| Crystal | Space group | Case | Theory | Remark | Electron affinity [eV] | measured |
|---|---|---|---|---|---|---|
| ferroelectric LiNbO3 | - | (11-20)-oriented surface, 7.7 Å film | HSE06@PBE | - | 3.58 | LiNbO3 (R3c): electron affinity = 1.5 eV |
| ordered Ge0.75Si0.25 | P6_3mc | (10-10)-oriented surface, 6.9 Å film, hydrogen-capped | PBE | - | 3.50 | - |
| C | Fd-3m | (110) surface, 3.8 Å film, hydrogen-capped | PBE | - | 1.11 | - |
| B3 AlAs | - | (110)-oriented surface, 12.2 Å film | PBE | - | 4.29 | AlAs (F-43m): electron affinity = 3.5 eV (approximate value) |
| ordered Sn0.25Si0.75 | Pmn2_1 | (100)-oriented surface, 8.1 Å film, hydrogen-capped | PBEsol | - | 3.60 | - |
| beta-TaNO | - | (010)-oriented surface, 10.1 Å film | PW91 | - | 2.63 | - |
| LiBiSeTe | Pmn21 | (100) surface, 4.5 Å film | PBEsol | - | 3.66 | - |
| W2MoS4Se2 | - | sheet | PBEsol | - | 3.79 | - |
| In3PAs2 | I-4m2 | (100)-oriented surface, 6.4 Å film | r2SCAN | - | 4.44 | - |
| ZrPdSn | F-43m | (110) surface, 4.5 Å film | HSE06@PBE | - | 3.49 | - |
| GaS | R-3m | sheet, 2 layers | PBE+D3(BJ) | - | 3.83 | - |
| SnGeS2Se2 | Pm | sheet, 1 layer | PBEsol | doubtful | 5.77 | - |